Computed values

- aluminium nitride, (Y_Al + Zr_Al) complex, charge -1, spin 1, about Cs symmetry, nucleus: Al with 4 N at 1.88 to 1.90 Å, 5.41 Å from the atom with the most spin, mean of 2 alike: DD-PBE0 on HSE06 geometries (remark: sensitive to the k-mesh; the isotropic part lacks core polarization) ²⁷Al isotropic hyperfine coupling constant 3.48 MHz, ²⁷Al dipolar hyperfine coupling b (A_∥ = a_iso + 2b) 0.28 MHz